DFT results

According to optB88-vdW//rev-vdW-DF2, the reaction Ru(dmbd)(CO)3* + O* → Ru(dmbd)(CO)2* + CO2* on Ru(0001) precovered with 7.5 O per nm² (1.59 nm² cell, dmbd: 2,3-dimethylbutadiene) (remark: the same calculation in rev-vdW-DF2 missed its lab check on clean surfaces' barriers; an adsorbed state may be short-lived; the barrier may be too high, as the path starts above the reactants' lowest state; only an estimate, as no saddle converged) has an activation barrier from the separately adsorbed reactants of 2.89 eV.